DFT-HSE06 predicts that the complex formed by a substitutional strontium impurity at the lanthanum site and a substitutional magnesium impurity at the aluminum site in rhombohedral perovskite LaAlO₃ (remark: the host may rearrange around Mg_Al–Sr_La(+2); a level of Mg_Al–Sr_La may be missing) has an association energy (Fermi level at the valence band maximum, energy cost of separating the pair) of 0.33 eV.